## Al6Ni3CoRu2 (Cmmm), Al_Ni⁰ (8-fold site), supercell of 36 atoms
DFT (r2SCAN) results
DOS near EF (about ±0.4 eV): 0.409 states/eV per atom

## NiCo2Fe (Pmm2)
TPSS results
DOS near EF (about ±0.4 eV): 1.006 states/eV per atom
spin polarisation of the electronic states near the Fermi level: -50.28 %
maximum local spin moment: 2.462 μB

## fluorite-type CuAl2
TPSS results
DOS near EF (about ±0.4 eV): 0.279 states/eV per atom

## Al6Cu2NiCo (P3m1)
DFT (PBEsol) results
DOS near EF (about ±0.4 eV): 0.237 states/eV per atom